Computed values

Within HISS, the B-Ca pair (BGa–CaGa) in GaN (gallium nitride) (N↑ − N↓ equivalent to 1 μB at q = 0 and 0 μB at q = -1) (remark: this method missed its lab check) is found to have an E(0/1-) - E_VBM of 1.53 eV and an E_CBM - E(0/1-) of 2.52 eV.

the nitrogen-vacancy–chlorine complex near the interface of SiO2-capped polar GaN (d = 1.3 Å into GaN, interface 1: Ga-polar GaN(0001)/SiO2) was studied in HSE06 hybrid DFT (remark: one site in one model), where its total spin moment in charge state 0 equals 0.00 μ_B, its nearest-neighbour distance of the Cl atom (Cl–Ga), q = 0 equals 2.352 Å and its partial charge of the chlorine atom from intrinsic atomic orbitals, charge state 0 equals 0.01 e.

C on Si's site near the interface of SiO2 on the polar faces of 4H-SiC (1.4 Å into the 4H-SiC from interface 2, the C face, (000-1), of 4H-SiC against SiO2) was studied in HSE06 hybrid DFT (remark: one site in one model; includes a wider rearrangement of the stack; this method missed its lab check), where its Fermi level above the 4H-SiC VBM at which charge states +2 and 0 have equal formation energy equals 0.53 eV.

Within DD-PBE0 on HSE06 geometries, the C-P pair (CN–PSi) in sinoite (disilicon dinitride oxide) (charge +1, spin 1/2, about C1 symmetry, nucleus: O with 2 Si at 1.61 to 1.63 Å, 2.79 Å from the atom with the most spin) is found to have a ¹⁷O isotropic hyperfine coupling constant of -0.81 MHz, a ¹⁷O anisotropic hfi parameter (A∥ − a)/2 of -2.51 MHz, a ¹⁷O quadrupolar coupling constant CQ of -5.25 MHz and a net unpaired spin inside the atomic Voronoi polyhedron of 0.013 electrons.

Within HSE06-D3//r2SCAN+rVV10, pyridine adsorbed on α-cristobalite SiO2(101) with 4.9 Cl per nm² (adsorbed without dissociation, 0.61/nm²) (remark: not checked against measurements) is found to have an adsorbate binding energy Eb (more negative = stronger binding) of -0.42 eV.

Within RPBE on r2SCAN+rVV10 geometries, a shorted capacitor of polar (Pca21) HfO2 (001) between W(110) electrodes (8 cation planes thick, bcc W strained to fit the film, abrupt single-domain model, polarization counted from cubic fluorite, with 1/2 O removed and 1/2 N added for each outermost cation at its top interface, at the top electrode) (remark: the same calculation in r2SCAN+rVV10 missed its lab check; includes any change in the interface's bonding) is found to have a change in electron barrier height on polarisation reversal (pointing away from the electrode minus towards it) of 0.37 eV.

Within r2SCAN ΔSCF, an In atom (neighbours O at 2.06, 2.15, 2.18, 2.19, 2.20 and 2.29 Å; nearest metal Ga at 3.00 Å; 3.15 Å from the defect) at interstitial H (charge +1; as a hydroxyl; nearest metals Ga at 2.5 Å, Ga at 2.6 Å, Ga at 2.8 Å, Ga at 2.9 Å and In at 3.1 Å) in amorphous In-Ga-O with In:Ga = 1:2 (remark: not checked against measurements; a learned potential made the glass; includes a lasting rearrangement of the glass; without the cell's charged background, about 0.2 eV higher per unit of positive charge) is found to have an In 3d core-level shift (CLS) from the mean In binding energy in the pristine film of -0.18 eV.

the surface reaction HCOOH_ads → COOH_ads + H_ads on Ru(0001) with 2.0 × 10¹⁴ cm⁻² of preadsorbed CH2CHCHCH2 (slab cell with a surface area of 1.02 nm²) was studied in optB88-vdW//rev-vdW-DF2 (remark: the same calculation in rev-vdW-DF2 missed its lab check on clean surfaces' barriers), where its energy barrier for the surface reaction from the adsorbed initial state equals 0.38 eV, its reverse Ea relative to isolated adsorbed products equals 1.16 eV and its ETS(covered) − ETS(clean), both relative to the gas phase equals -0.05 eV.

Within r2SCAN meta-GGA, an In atom (bonded to 6 O; 3.76 Å from the defect) at interstitial H (charge +1; as a hydroxyl; nearest metals Ga at 2.5 Å, In at 2.7 Å, In at 2.7 Å, Ga at 2.8 Å and In at 3.1 Å) in amorphous In-Ga-O with In:Ga = 1:1 (remark: such values missed their lab check, which had only other elements; a learned potential made the glass) is found to have a ¹¹⁵In nuclear quadrupole coupling constant (C_Q) of 290 MHz and an EFG asymmetry parameter η of 0.11.

perovskite-phase BaZrO3 with 2 yttrium substituted for zirconium and 1 oxygen vacancy for every 8 formula units (putative ground state (lowest found), stress-free, Pmm2, pseudocubic a ≤ b ≤ c, single domain at 0 K, constant-strain (clamped) response) was studied in DFT (PBEsol) (remark: not checked against measurements; the cell is polar, so this may be a frozen ferroelectric's response), where its ΔD/(ε0 ΔE) along a between E = ±1 MV/cm equals 50.0, its change in a-axis polarization from 0 to 1 MV/cm equals 4.34 μC/cm2 and its volumetric energy density on charging to 1 MV cm⁻¹ along a equals 2.16 J/cm³.

The N-Zn pair (NO–ZnSn) in rutile tin dioxide (#136) (charge +2, spin 1/2, about C1 symmetry, nucleus: Sn with 6 O at 2.03 to 2.30 Å, 3.34 Å from the atom with the most spin) was studied in PBEsol on HSE06 geometries (remark: the isotropic part lacks core polarization), where its Fermi contact term of the ¹¹⁹Sn hyperfine interaction equals -128 MHz and its axial component b of the tin-119 hyperfine tensor (A∥ = A_iso + 2b) equals -3.77 MHz.

Cu substituted for one N atom 0.8 Å below the N-terminated ε-TaN(10-11) surface (off-site relaxation of Cu) was studied in rev-vdW-DF2, where its height of Cu relative to the top atomic plane of the clean surface equals 0.53 Å, its off-centre displacement of the copper atom equals 1.50 Å, its nearest-neighbor Cu–N distance equals 2.13 Å, its nearest-neighbor Cu–Ta distance equals 2.57 Å, its q_Bader(Cu) equals -0.39 e and its maximum host-atom displacement equals 0.17 Å.

Within LAK on r2SCAN geometries, a Zn atom (bonded to 3 O; to 4 O without the defect; 1.90 Å from the defect) at an O vacancy with one H 2.2 Å away (charge -1; as H on metal; the missing O was bonded to 4 Zn; the metals nearest to the vacant site are Zn at 1.6 Å, Zn at 1.6 Å, Zn at 1.9 Å, Zn at 2.3 Å and Zn at 3.4 Å) in amorphous In-Zn oxide (In:Zn = 1:5) (remark: such values missed their lab check; a learned potential made the glass; it may ionize in a larger cell; metals trap two of the electrons, and in HSE06 such forms are almost never as stable as charge +1; the sign means little, as η is near 1) is found to have a ⁶⁷Zn C_Q of 21.5 MHz.

Within r2SCAN meta-GGA, the bcc Mo(110) / Nb-terminated A15 Nb3Al(001) junction (stack given from the bottom up, 12/3 in-plane cell matching, maximum strain 2.6%, parallel close-packed rows) (remark: an idealized interface; the two crystals' first layers interlock) is found to have a d_int between the lower Mo and the upper Nb3Al of 0.39 Å.

A substitutional Ru impurity at the Al site (RuAl) in AlGa7As8 (#216) (ordered alloy) was studied in DD-RSH-CAM (remark: spin-orbit coupling matters here, and is left out; less sure for a partly filled d or f shell; a charge may not be stable), where its E(0/1-) - E_VBM equals 1.34 eV, its E_CBM - E(0/1-) equals 0.37 eV, its E(1-/2-) - E_VBM equals 1.40 eV and its E_CBM - E(1-/2-) equals 0.31 eV.

the reaction MoF6* + SiCl3* → MoF5* + SiCl3F* on the Si-terminated Mo5Si3(110) surface was studied in r2SCAN+rVV10//rev-vdW-DF2 (remark: this method puts whole depositions too far uphill), where its reaction energy with each species adsorbed separately equals -0.57 eV.